Relaxed structures from a DFT study of one He atom in amorphous Y2Si2O7

They can include metastable forms, forms that only their symmetry keeps from distorting, and reference structures, such as a clean host or a free molecule. Many lattices were held, and may come from another functional. Learned potentials proposed many of the starting structures, and made any amorphous part.

A cell of the film with one added He (1 He, 70 O, 20 Si and 20 Y atoms), relaxed in r2SCAN+rVV10:
111
Lattice="11.1059 0.0941 0.065 0.0935 11.8725 0.4058 0.0668 0.4114 10.7812" pbc="T T T"
O 9.551 2.574 0.616
O 4.818 3.928 0.631
Si 3.197 4.079 0.607
O 8.608 8.957 0.623
O 8.691 6.224 0.731
O 11.164 7.241 0.84
O 2.314 2.759 0.974
O 4.332 10.139 1.016
O 6.934 1.854 1.137
Si 8.105 2.966 1.091
Si 10.282 5.885 1.106
O 0.807 0.482 1.188
Si 5.189 11.459 1.445
O 2.7 5.275 1.649
Y 6.386 5.384 1.574
Si 1.083 10.73 1.608
Si 3.149 6.869 1.725
O 6.746 11.13 1.727
O 10.902 9.882 1.988
O 4.752 7.036 2.073
Y 8.741 10.472 2.295
O 4.591 0.338 2.417
O 7.947 3.832 2.464
Y 2.43 1 2.697
O 10.303 5.569 2.661
O 2.276 7.827 2.71
O 9.09 0.655 2.774
O 2.158 10.616 2.807
Y 6.774 0.945 3.13
Y 0.123 7.478 3.219
O 7.408 6.464 3.449
O 9.147 8.572 3.377
O 5.261 4.805 3.455
O 0.222 2.063 3.638
O 3.303 2.82 3.643
Si 9.957 1.292 4.003
O 1.33 5.686 4.08
Si 4.668 3.539 4.211
Y 9.06 4.514 4.263
Si 8.338 7.52 4.257
Y 2.964 9.348 4.364
O 7.325 10.801 4.406
O 5.69 2.288 4.515
Y 5.349 6.862 4.475
O 5.12 9.219 4.59
O 8.853 2.224 4.813
Y 1.509 3.608 4.79
O 9.456 6.711 5.103
O 3.327 7.164 5.15
O 2.64 11.665 5.172
O 7.319 8.26 5.31
Si 6.522 9.723 5.274
He 5.054 11.76 5.317
Si 1.86 6.499 5.383
O 10.44 11.901 5.373
O 0.817 7.775 5.479
O 4.155 3.939 5.713
O 7.544 4.419 5.836
O 10.702 4.133 5.918
Y 4.336 1.726 6.307
O 2.01 2.176 6.44
O 1.945 5.3 6.483
O 5.598 6.164 6.578
O 2.51 9.588 6.659
Si 2.328 11.265 6.699
O 6.302 10.149 6.817
Y 8.003 2.463 6.928
Si 10.432 11.429 6.913
Si 6.909 5.329 7.028
O 6.205 0.829 7.099
Y 9.996 7.807 7.127
O 9.893 9.947 7.097
O 9.498 0.68 7.424
O 0.871 11.456 7.374
Si 10.85 4.4 7.498
Y 3.849 5.174 7.603
O 8.032 6.313 7.639
O 3.454 11.889 7.663
Si 2.099 2.453 8.032
O 9.499 3.713 8.141
O 6.394 4.16 8.097
O 10.836 5.934 8.079
O 2.962 7.192 8.077
Si 2.397 8.707 8.073
Si 6.427 11.15 8.108
O 3.701 2.871 8.217
O 0.954 3.608 8.342
O 0.833 8.498 8.602
O 7.883 10.966 8.821
O 7.813 1.682 9.101
O 3.224 9.56 9.12
O 1.72 1.403 9.185
O 5.424 10.724 9.269
Si 8.799 12.216 9.322
Y 8.897 5.403 9.397
O 9.265 7.896 9.382
O 2.913 4.978 9.847
Y 1.425 6.559 9.765
Y 3.329 11.627 9.892
Y 5.941 2.795 9.983
Y 10.764 9.696 10.398
O 9.836 11.736 10.432
Y 4.863 8.905 10.496
O 4.777 1.043 10.589
O 6.703 7.611 10.558
Y 0.495 2.617 10.688
O 7.478 4.402 10.738
Si 8.26 8.033 10.66
O 10.901 5.257 10.77
O 3.042 7.705 10.948
O 1.55 10.66 10.895

A cell of the film with one added He (1 He, 70 O, 20 Si and 20 Y atoms), relaxed in r2SCAN+rVV10:
111
Lattice="11.1059 0.0941 0.065 0.0935 11.8725 0.4058 0.0668 0.4114 10.7812" pbc="T T T"
O 9.53 2.603 0.602
O 4.802 3.967 0.648
Si 3.18 4.103 0.637
O 8.61 9 0.646
O 8.68 6.265 0.768
O 11.156 7.276 0.879
O 2.315 2.775 1.02
Si 8.093 3.005 1.101
Si 10.27 5.923 1.145
O 4.341 10.159 1.074
O 0.813 0.516 1.218
O 6.91 1.907 1.157
Si 5.187 11.493 1.482
Y 6.372 5.41 1.599
O 2.67 5.295 1.677
Si 1.064 10.765 1.67
O 6.753 11.204 1.741
Si 3.13 6.886 1.758
O 10.872 9.93 2.027
O 4.728 7.031 2.114
He 6.557 8.747 2.345
Y 8.719 10.491 2.345
O 4.589 0.357 2.463
O 7.953 3.872 2.475
Y 2.445 1.038 2.725
O 10.292 5.607 2.7
O 2.266 7.862 2.735
O 9.078 0.694 2.772
O 2.104 10.66 2.905
Y 6.773 0.981 3.146
Y 0.115 7.508 3.266
O 9.137 8.593 3.418
O 5.267 4.812 3.486
O 7.401 6.486 3.51
O 0.208 2.103 3.646
O 3.304 2.837 3.707
Si 9.942 1.331 4.003
O 1.327 5.722 4.11
Si 4.68 3.554 4.258
Y 9.033 4.556 4.293
Si 8.327 7.553 4.314
Y 2.984 9.368 4.396
O 7.302 10.839 4.432
O 5.691 2.289 4.543
Y 5.34 6.864 4.519
O 5.123 9.22 4.584
O 8.833 2.254 4.818
Y 1.482 3.64 4.806
O 9.445 6.741 5.153
O 3.317 7.196 5.178
Si 6.491 9.765 5.298
O 2.802 11.745 5.259
Si 1.856 6.522 5.422
O 7.317 8.313 5.362
O 10.432 11.926 5.35
O 0.808 7.789 5.532
O 4.186 3.946 5.762
O 10.683 4.169 5.933
O 7.515 4.458 5.869
Y 4.258 1.678 6.253
O 1.965 2.192 6.451
O 1.952 5.308 6.503
O 5.578 6.201 6.626
O 2.513 9.614 6.684
Si 2.344 11.287 6.742
O 6.204 10.211 6.822
Y 7.946 2.485 6.928
Si 10.416 11.455 6.892
O 6.146 0.868 7.117
Si 6.889 5.362 7.071
O 9.877 9.972 7.074
Y 9.991 7.837 7.164
O 0.857 11.482 7.341
O 9.471 0.706 7.393
Si 10.819 4.416 7.517
Y 3.842 5.165 7.643
O 8.014 6.344 7.682
O 3.414 11.915 7.76
Si 2.07 2.46 8.046
O 9.455 3.744 8.143
O 6.363 4.196 8.134
O 10.826 5.949 8.106
O 2.943 7.21 8.104
Si 2.385 8.727 8.102
Si 6.378 11.194 8.126
O 3.668 2.872 8.22
O 0.917 3.612 8.357
O 0.819 8.53 8.627
O 7.854 10.993 8.795
O 7.794 1.694 9.099
O 1.687 1.421 9.213
O 3.204 9.585 9.153
O 5.407 10.761 9.314
Si 8.787 12.233 9.297
Y 8.895 5.429 9.427
O 9.261 7.928 9.414
Y 1.409 6.584 9.795
O 2.874 4.982 9.878
Y 5.929 2.816 9.998
Y 3.305 11.659 9.955
Y 10.766 9.73 10.438
O 9.848 11.755 10.383
Y 4.844 8.934 10.521
O 4.747 1.078 10.639
O 6.694 7.662 10.599
Y 0.49 2.649 10.717
Si 8.256 8.072 10.691
O 7.46 4.443 10.754
O 10.887 5.293 10.81
O 3.034 7.721 10.978
O 1.558 10.669 10.973

A cell of the film with one added He (1 He, 70 O, 20 Si and 20 Y atoms), relaxed in r2SCAN+rVV10:
111
Lattice="11.3825 -0.0127 -0.055 -0.011 11.2241 0.1663 -0.0553 0.1671 11.233" pbc="T T T"
O 8.471 1.128 -0.002
O 5.619 5.417 0.17
O 1.519 6.434 0.214
O 2.997 2.627 0.316
Y 9.805 3.098 0.308
O 7.606 3.965 0.334
Si 7.246 5.583 0.289
Si 1.14 8.05 0.308
O 8.576 9.369 0.34
O 10.919 8.26 0.58
Si 0.345 5.412 0.863
O 3.187 0.141 1.094
O 0.156 0.662 1.102
O 0.688 3.873 1.079
O 2.078 8.945 1.188
Y 4.396 9.499 1.461
O 5.297 2.572 1.705
O 4.198 7.194 1.702
O 7.746 6.051 1.781
O 6.014 11.071 1.759
Y 8.291 10.953 2.014
O 11.255 6.241 2.102
Y 2.264 3.032 2.434
Si 5.737 1.186 2.456
O 9.412 3.35 2.56
Y 7.009 3.945 2.582
Y 9.347 7.312 2.567
Y 1.351 10.497 2.646
O 2.752 5.221 2.8
O 10.246 9.513 2.846
Si 4.067 6.193 2.936
O 7.239 1.614 2.962
O 7.688 9.112 3.215
O 5.304 5.25 3.372
O 3.4 9.652 3.428
O 2.24 1.001 3.723
O 9.281 0.393 3.842
O 4.923 0.84 3.822
O 0.582 3.632 3.756
Si 10.363 3.712 3.838
O 1.343 8.111 3.804
Y 1.003 5.932 4.027
O 10.095 5.33 4.178
Si 10.139 10.287 4.273
O 3.769 7.11 4.359
Si 2.8 8.493 4.352
O 3.64 2.988 4.461
Si 3.575 1.368 4.585
O 8.369 7.138 4.669
Si 7.871 8.66 4.747
O 7.07 3.766 4.772
O 0.273 10.557 4.756
Y 7.99 1.764 5.084
O 9.818 3.009 5.221
Y 4.999 4.391 5.447
O 9.221 9.489 5.433
O 6.539 9.035 5.622
Y 8.607 5.161 5.797
O 2.847 9.003 5.888
He 1.31 2.604 5.989
O 3.497 0.786 6.112
O 1.168 6.139 6.109
O 6.218 6.047 6.338
O 6.725 0.441 6.409
Y 1.549 10.86 6.415
Y 4.359 7.72 6.831
O 3.759 5.515 6.94
Si 6.581 10.073 6.915
O 11.208 0.653 7.093
O 8.092 3.177 7.125
O 10.581 4.818 7.395
Si 0.711 5.434 7.431
O 4.268 3.091 7.589
O 0.634 9.191 7.605
O 8.247 6.38 7.684
O 5.157 9.873 7.663
Y 10.37 2.511 7.848
O 7.799 9.522 7.816
Si 6.66 6.151 7.893
Y 9.92 10.211 7.881
Y 4.967 0.944 7.979
O 1.709 4.24 7.966
Si 3.375 4.392 8.048
O 2.935 7.737 8.492
O 8.888 0.89 8.571
Si 7.633 3.547 8.62
O 0.53 6.666 8.57
O 5.732 7.234 8.639
Si 1.372 8.113 8.556
O 6.496 4.71 8.685
Y 9.722 6.228 9.227
O 6.791 2.318 9.333
O 9.009 3.883 9.381
O 9.675 8.531 9.429
O 3.737 4.835 9.566
Si 7.78 0.971 9.767
Y 6.906 8.878 9.838
O 6.651 11.07 9.795
O 4.245 1.313 9.99
O 10.956 2.135 9.989
O 1.216 8.74 10.033
O 1.704 0.685 10.164
O 10.674 10.691 10.298
O 7.811 6.726 10.409
Y 4.008 6.91 10.559
Si 0.172 0.808 10.717
Y 5.033 3.429 10.75
O 5.037 8.763 10.842
Si 9.927 9.322 10.819
Si 2.987 1.255 11.025
O 10.355 5.457 11.103

A cell of the film with one added He (1 He, 70 O, 20 Si and 20 Y atoms), relaxed in r2SCAN+rVV10:
111
Lattice="11.3825 -0.0127 -0.055 -0.011 11.2241 0.1663 -0.0553 0.1671 11.233" pbc="T T T"
O 5.767 5.302 0.117
Si 7.384 5.546 0.237
O 2.963 2.61 0.264
O 7.968 4.008 0.277
O 1.493 6.498 0.293
Si 1.177 8.113 0.313
O 8.621 9.315 0.431
Y 9.986 3.023 0.578
O 10.948 8.308 0.57
Si 0.313 5.449 0.858
O 0.096 0.904 1.137
O 0.729 3.946 1.201
O 2.088 9.026 1.201
O 3.095 0.236 1.283
Y 4.389 9.566 1.484
O 5.264 2.63 1.681
O 7.763 6.075 1.746
O 4.234 7.191 1.72
O 6 11.129 1.779
Y 8.261 11.04 2.018
O 11.062 6.211 2.086
Y 9.268 7.568 2.278
Si 5.72 1.265 2.446
Y 2.334 3.019 2.461
Y 7.073 4.014 2.555
O 9.509 3.243 2.739
Y 1.348 10.549 2.701
O 2.76 5.22 2.815
O 10.276 9.666 2.776
O 7.228 1.704 2.934
Si 4.082 6.179 2.955
O 7.713 9.144 3.182
O 5.331 5.237 3.359
O 3.397 9.629 3.447
O 4.963 0.897 3.844
O 1.35 8.074 3.818
O 9.186 0.399 3.875
O 2.271 0.926 3.93
O 0.683 3.456 3.856
Si 10.472 3.524 4.038
Y 0.946 5.894 4.013
Si 10.114 10.337 4.255
O 10.29 5.118 4.434
O 3.795 7.088 4.381
Si 2.809 8.459 4.369
O 3.667 3.009 4.503
O 8.502 7.118 4.508
Si 3.642 1.396 4.674
O 7.285 3.925 4.723
Si 7.935 8.61 4.693
O 0.235 10.6 4.77
Y 7.887 1.802 5.102
O 9.915 2.753 5.382
Y 5.106 4.368 5.447
O 9.264 9.445 5.386
O 6.614 8.889 5.607
Y 8.689 5.27 5.838
O 2.879 8.979 5.903
O 1.254 6.108 6.11
O 3.607 0.835 6.207
O 6.89 0.264 6.332
Y 1.628 10.913 6.347
O 6.212 6.105 6.368
O 6.027 2.713 6.799
Y 4.364 7.656 6.861
Si 6.683 9.945 6.888
O 3.838 5.255 7.069
O -0.017 0.695 7.185
O 8.434 3.467 7.441
O 10.564 4.946 7.485
Si 0.717 5.5 7.453
O 0.688 9.254 7.597
Y 10.501 2.54 7.747
O 5.272 9.769 7.671
O 8.232 6.418 7.756
O 7.901 9.414 7.804
Y 9.976 10.274 7.823
Si 6.652 6.145 7.933
Y 5.012 0.892 8.044
Si 6.957 3.288 7.988
O 1.599 4.25 8.048
Si 3.249 4.35 8.285
O 8.974 0.967 8.507
O 3.941 2.901 8.463
O 2.985 7.783 8.519
O 6.404 4.678 8.64
O 0.58 6.762 8.555
Si 1.433 8.193 8.556
He 2.921 10.621 8.63
O 5.731 7.204 8.721
Y 9.784 6.433 9.215
O 6.794 2.3 9.294
O 9.743 8.658 9.438
Si 7.877 1.04 9.721
O 3.553 5.032 9.734
Y 6.932 8.9 9.822
O 6.822 11.066 9.765
O 10.936 2.259 9.98
O 1.25 8.805 10.041
O 4.327 1.002 10.213
O 1.676 0.687 10.256
O 7.914 6.788 10.424
O 10.656 10.808 10.386
Y 4.866 3.397 10.627
Y 4.132 6.936 10.641
Si 0.153 0.94 10.749
Si 9.959 9.418 10.845
O 10.458 5.34 10.938
O 5.106 8.834 10.902
Si 2.992 1.199 11.098
O 8.481 1.33 11.207

A cell of the film with one added He (1 He, 70 O, 20 Si and 20 Y atoms), relaxed in r2SCAN+rVV10:
111
Lattice="11.3825 -0.0127 -0.055 -0.011 11.2241 0.1663 -0.0553 0.1671 11.233" pbc="T T T"
O 5.774 5.302 0.116
O 2.963 2.597 0.247
Si 7.391 5.545 0.231
O 7.969 4.005 0.273
O 1.492 6.491 0.293
Si 1.178 8.104 0.32
O 8.623 9.318 0.42
Y 9.988 3.018 0.573
O 10.946 8.305 0.567
Si 0.312 5.443 0.857
O 0.109 0.896 1.118
O 0.731 3.94 1.193
O 2.085 9.014 1.214
O 3.088 0.224 1.261
Y 4.39 9.565 1.485
O 5.246 2.639 1.687
O 7.769 6.075 1.741
O 4.234 7.191 1.717
O 5.988 11.142 1.774
Y 8.249 11.042 2.002
O 11.063 6.206 2.084
Y 9.27 7.569 2.275
Si 5.712 1.274 2.447
Y 2.337 3.018 2.449
Y 7.073 4.022 2.551
O 9.507 3.257 2.733
Y 1.346 10.551 2.695
O 2.763 5.217 2.805
O 10.268 9.669 2.767
O 7.221 1.715 2.926
Si 4.082 6.18 2.952
O 7.692 9.15 3.161
O 5.333 5.242 3.36
O 3.392 9.63 3.448
O 9.193 0.424 3.841
O 4.961 0.905 3.848
O 0.682 3.461 3.845
O 1.343 8.072 3.822
O 2.271 0.932 3.92
Si 10.471 3.533 4.033
Y 0.955 5.889 4.011
Si 10.106 10.354 4.24
O 10.293 5.127 4.439
O 3.79 7.088 4.377
Si 2.803 8.46 4.368
O 3.66 3.015 4.509
O 8.491 7.133 4.498
Si 3.636 1.402 4.675
O 7.287 3.932 4.719
Si 7.917 8.625 4.674
O 0.228 10.599 4.767
Y 7.889 1.808 5.091
O 9.914 2.759 5.375
Y 5.107 4.372 5.446
O 9.231 9.48 5.362
O 6.598 8.896 5.596
Y 8.683 5.281 5.832
O 2.873 8.978 5.903
O 1.279 6.086 6.106
O 3.598 0.838 6.208
O 6.893 0.267 6.322
Y 1.624 10.915 6.347
O 6.22 6.108 6.365
He 10.385 7.511 6.421
O 6.031 2.716 6.792
Y 4.369 7.663 6.858
Si 6.681 9.95 6.88
O 3.85 5.263 7.076
O -0.027 0.703 7.171
O 8.435 3.478 7.439
O 10.581 4.945 7.489
Si 0.736 5.496 7.455
O 0.707 9.279 7.617
Y 10.5 2.55 7.738
O 5.268 9.78 7.666
O 8.235 6.412 7.759
O 7.9 9.414 7.792
Y 9.973 10.289 7.828
Si 6.654 6.145 7.933
Y 5.014 0.892 8.041
Si 6.957 3.292 7.983
O 1.613 4.247 8.057
Si 3.261 4.354 8.29
O 8.973 0.974 8.499
O 3.957 2.907 8.465
O 0.598 6.772 8.544
O 3.002 7.799 8.526
O 6.4 4.679 8.638
Si 1.45 8.206 8.565
O 5.737 7.208 8.718
Y 9.796 6.43 9.209
O 6.795 2.302 9.289
O 9.746 8.656 9.428
Si 7.878 1.043 9.715
O 3.561 5.035 9.739
Y 6.941 8.899 9.818
O 6.829 11.065 9.758
O 10.938 2.258 9.969
O 1.257 8.802 10.052
O 1.679 0.678 10.222
O 4.327 0.985 10.195
O 7.922 6.785 10.418
O 10.656 10.805 10.368
Y 4.869 3.397 10.627
Y 4.141 6.942 10.64
Si 0.159 0.936 10.729
Si 9.962 9.415 10.836
O 10.458 5.336 10.934
O 5.126 8.832 10.912
Si 2.99 1.187 11.076
O 8.483 1.332 11.2

A cell of the film with one added He (1 He, 70 O, 20 Si and 20 Y atoms), relaxed in r2SCAN+rVV10:
111
Lattice="11.3825 -0.0127 -0.055 -0.011 11.2241 0.1663 -0.0553 0.1671 11.233" pbc="T T T"
O 5.773 5.301 0.12
Si 7.388 5.558 0.243
O 2.96 2.586 0.25
O 7.972 4.021 0.284
O 1.486 6.489 0.28
Si 1.172 8.102 0.318
O 8.627 9.324 0.445
Y 9.983 3.025 0.562
O 10.944 8.307 0.581
Si 0.309 5.439 0.844
O 0.132 0.913 1.125
O 0.714 3.932 1.181
O 2.088 9.011 1.203
O 3.104 0.208 1.255
Y 4.385 9.552 1.489
O 5.269 2.608 1.665
O 4.183 7.157 1.7
O 7.764 6.095 1.754
O 6.008 11.107 1.8
Y 8.281 11.061 2.026
O 11.06 6.199 2.072
Y 9.287 7.582 2.294
Si 5.723 1.253 2.449
Y 2.302 2.986 2.445
Y 7.06 4.011 2.543
O 9.495 3.232 2.724
Y 1.351 10.54 2.694
O 2.714 5.182 2.777
O 10.321 9.702 2.779
O 7.228 1.705 2.937
Si 4.03 6.138 2.928
O 7.804 9.191 3.215
O 5.285 5.201 3.331
He 5.994 7.64 3.474
O 3.394 9.596 3.452
O 0.664 3.442 3.847
O 1.315 8.07 3.809
O 9.204 0.423 3.887
O 2.288 0.934 3.892
O 4.97 0.906 3.855
Si 10.454 3.519 4.024
Y 0.936 5.878 4.003
Si 10.145 10.37 4.261
O 10.275 5.117 4.409
O 3.728 7.033 4.364
Si 2.778 8.43 4.363
O 3.653 3.017 4.509
O 8.542 7.149 4.536
Si 3.638 1.405 4.668
O 7.274 3.942 4.713
Si 7.995 8.648 4.725
O 0.268 10.629 4.769
Y 7.873 1.815 5.106
O 9.894 2.772 5.38
Y 5.094 4.382 5.44
O 9.317 9.482 5.42
O 6.651 8.922 5.604
Y 8.693 5.27 5.833
O 2.857 8.952 5.898
O 1.248 6.098 6.099
O 3.596 0.838 6.202
O 6.884 0.284 6.355
O 6.2 6.128 6.359
Y 1.634 10.906 6.364
O 6.021 2.731 6.791
Y 4.351 7.658 6.869
Si 6.68 9.96 6.896
O 3.833 5.269 7.078
O -0.025 0.702 7.174
O 8.429 3.474 7.439
Si 0.716 5.503 7.448
O 10.562 4.951 7.481
O 0.693 9.271 7.611
Y 10.498 2.546 7.742
O 8.231 6.427 7.745
O 5.254 9.781 7.655
O 7.894 9.426 7.815
Y 9.972 10.285 7.828
Si 6.649 6.16 7.923
Y 5.011 0.901 8.033
Si 6.951 3.301 7.984
O 1.596 4.255 8.05
Si 3.246 4.356 8.289
O 8.973 0.977 8.508
O 3.943 2.91 8.462
O 0.581 6.772 8.543
O 2.987 7.801 8.536
O 6.401 4.693 8.63
Si 1.433 8.204 8.567
O 5.735 7.219 8.719
Y 9.782 6.441 9.207
O 6.79 2.309 9.288
O 9.736 8.666 9.445
Si 7.874 1.049 9.72
O 3.548 5.032 9.741
Y 6.946 8.904 9.837
O 6.826 11.07 9.77
O 10.946 2.258 9.969
O 1.229 8.806 10.049
O 1.684 0.669 10.221
O 4.331 0.989 10.188
O 7.918 6.792 10.423
O 10.655 10.813 10.393
Y 4.861 3.395 10.627
Y 4.136 6.936 10.64
Si 0.168 0.941 10.736
O 10.457 5.337 10.918
O 5.132 8.82 10.927
Si 9.961 9.422 10.853
Si 2.997 1.177 11.074
O 8.481 1.344 11.204

A cell of the film with one added He (1 He, 70 O, 20 Si and 20 Y atoms), relaxed in r2SCAN+rVV10:
111
Lattice="11.3825 -0.0127 -0.055 -0.011 11.2241 0.1663 -0.0553 0.1671 11.233" pbc="T T T"
O 5.634 5.38 0.074
O 2.951 2.635 0.183
Si 7.255 5.555 0.207
Y 9.858 3.097 0.291
O 7.68 3.959 0.289
O 1.516 6.486 0.284
Si 1.149 8.094 0.283
O 8.59 9.268 0.385
O 10.924 8.262 0.556
Si 0.329 5.446 0.873
O 0.129 0.722 1.129
O 0.717 3.917 1.111
O 2.042 9.083 1.115
O 3.061 0.323 1.339
Y 4.341 9.597 1.369
O 4.105 7.248 1.604
O 5.214 2.594 1.691
O 7.73 6.069 1.688
O 5.969 11.096 1.771
Y 8.252 10.992 2.001
O 11.135 6.233 2.104
Y 9.263 7.492 2.301
Si 5.691 1.226 2.449
Y 2.299 2.975 2.392
Y 7.05 3.943 2.49
O 9.457 3.301 2.561
Y 1.325 10.513 2.705
O 2.751 5.188 2.76
Si 4.032 6.208 2.803
O 10.249 9.594 2.779
O 7.218 1.652 2.901
O 5.324 5.303 3.143
O 7.694 9.105 3.162
O 3.442 9.592 3.366
O 0.637 3.48 3.755
O 1.382 8.065 3.761
O 9.17 0.343 3.877
O 4.95 0.882 3.864
Si 10.415 3.575 3.867
O 2.249 0.875 4.004
Y 0.954 5.884 3.993
O 10.219 5.17 4.292
O 3.806 7.041 4.304
Si 2.843 8.448 4.305
Si 10.091 10.27 4.253
O 3.654 2.991 4.516
O 8.37 7.068 4.516
Si 3.631 1.376 4.707
O 7.049 3.837 4.693
Si 7.878 8.588 4.682
O 0.209 10.537 4.771
Y 7.903 1.768 5.07
O 9.83 2.838 5.217
Y 4.972 4.601 5.188
O 9.231 9.381 5.375
O 6.564 8.987 5.577
Y 8.623 5.145 5.734
O 2.899 8.982 5.834
O 1.301 6.087 6.073
O 3.612 0.832 6.251
O 6.154 6.116 6.302
Y 1.605 10.911 6.335
O 6.73 0.389 6.413
He 5.618 2.671 6.475
Y 4.353 7.68 6.837
Si 6.622 10.021 6.877
O 3.836 5.227 6.995
O 11.306 0.665 7.1
O 8.093 3.168 7.067
O 10.572 4.845 7.302
Si 0.718 5.421 7.37
O 0.668 9.201 7.547
O 8.216 6.329 7.633
O 5.225 9.765 7.678
Y 10.421 2.517 7.79
O 7.858 9.484 7.765
Y 9.976 10.218 7.834
Si 6.629 6.108 7.855
O 1.622 4.183 7.974
Y 4.98 0.785 8.196
Si 3.28 4.296 8.202
O 4.06 2.875 8.361
O 8.947 0.892 8.524
O 0.527 6.668 8.493
O 2.933 7.724 8.455
Si 1.371 8.111 8.502
Si 7.643 3.517 8.568
O 6.464 4.648 8.61
O 5.716 7.178 8.642
Y 9.727 6.207 9.158
O 6.819 2.274 9.291
O 9.023 3.868 9.32
O 9.684 8.54 9.403
O 3.561 4.987 9.648
Si 7.846 0.963 9.726
Y 6.932 8.832 9.775
O 6.747 11.03 9.764
O 11 2.132 9.97
O 1.208 8.719 9.988
O 1.709 0.59 10.248
O 4.319 0.957 10.271
O 7.832 6.699 10.331
O 10.653 10.701 10.324
Y 4.025 6.951 10.535
Y 4.894 3.426 10.603
Si 0.169 0.809 10.745
O 5.08 8.813 10.812
Si 9.925 9.318 10.798
O 10.404 5.453 11.032
Si 2.962 1.208 11.112
O 8.463 1.272 11.198

A cell of the film with one added He (1 He, 70 O, 20 Si and 20 Y atoms), relaxed in r2SCAN+rVV10:
111
Lattice="11.3825 -0.0127 -0.055 -0.011 11.2241 0.1663 -0.0553 0.1671 11.233" pbc="T T T"
O 8.469 1.129 0.013
O 5.615 5.432 0.155
O 1.51 6.446 0.232
O 2.978 2.647 0.298
Y 9.801 3.109 0.322
O 7.614 3.985 0.338
Si 7.242 5.598 0.286
Si 1.136 8.062 0.318
O 8.571 9.368 0.357
O 10.915 8.27 0.595
Si 0.331 5.429 0.88
O 3.174 0.172 1.106
O 0.161 0.692 1.112
O 0.668 3.887 1.092
O 2.068 8.969 1.193
Y 4.372 9.518 1.46
O 5.286 2.619 1.669
O 4.187 7.209 1.699
O 7.734 6.073 1.779
O 5.987 11.095 1.787
Y 8.263 10.957 2.023
O 11.243 6.25 2.122
Si 5.708 1.243 2.437
Y 2.245 3.043 2.425
O 9.416 3.351 2.576
Y 7.011 3.972 2.583
Y 9.336 7.336 2.556
Y 1.334 10.516 2.659
O 2.736 5.234 2.784
O 10.242 9.543 2.841
O 7.215 1.66 2.947
Si 4.05 6.202 2.928
O 7.709 9.062 3.227
O 5.289 5.259 3.365
O 3.392 9.668 3.436
O 2.2 1.022 3.743
O 4.862 0.959 3.794
O 0.585 3.617 3.782
O 1.334 8.12 3.809
O 9.24 0.389 3.853
Si 10.366 3.699 3.86
Y 0.996 5.931 4.041
O 10.11 5.311 4.209
Si 10.121 10.296 4.278
He 6.628 10.844 4.319
O 3.757 7.115 4.354
Si 2.791 8.502 4.355
O 3.557 3.048 4.502
Si 3.522 1.429 4.602
O 8.388 7.109 4.683
O 7.061 3.781 4.776
Si 7.885 8.624 4.771
O 0.25 10.574 4.768
Y 7.965 1.778 5.088
O 9.809 2.988 5.236
Y 4.989 4.411 5.44
O 9.222 9.477 5.439
O 6.564 8.987 5.674
Y 8.613 5.153 5.812
O 2.847 9.011 5.891
O 3.482 0.814 6.118
O 1.156 6.177 6.12
O 6.728 0.432 6.438
O 6.206 6.051 6.352
Y 1.545 10.867 6.414
Y 4.356 7.723 6.836
O 3.742 5.523 6.933
Si 6.592 10.062 6.946
O 11.224 0.671 7.107
O 8.078 3.18 7.134
O 10.572 4.83 7.395
Si 0.704 5.441 7.426
O 4.277 3.102 7.606
O 0.63 9.195 7.612
O 8.241 6.384 7.693
O 5.16 9.871 7.678
O 7.812 9.527 7.85
Y 10.371 2.523 7.854
O 1.695 4.222 7.928
Si 6.655 6.156 7.905
Y 9.93 10.226 7.899
Y 4.964 0.948 7.983
Si 3.361 4.395 8.037
O 2.933 7.748 8.498
O 8.891 0.899 8.585
Si 7.63 3.553 8.63
O 0.537 6.659 8.584
O 5.726 7.239 8.649
Si 1.368 8.115 8.562
O 6.492 4.716 8.702
Y 9.722 6.238 9.232
O 6.791 2.324 9.347
O 9.009 3.891 9.384
O 9.685 8.54 9.443
O 3.703 4.855 9.556
Si 7.78 0.978 9.78
O 6.652 11.076 9.813
Y 6.9 8.883 9.857
O 4.238 1.315 9.994
O 10.952 2.149 9.999
O 1.212 8.742 10.04
O 1.696 0.69 10.166
O 10.668 10.703 10.319
O 7.811 6.743 10.411
Y 3.998 6.926 10.556
Si 0.169 0.823 10.729
Y 5.014 3.452 10.723
O 5.024 8.781 10.847
Si 9.924 9.33 10.833
Si 2.976 1.27 11.025
O 10.343 5.476 11.117
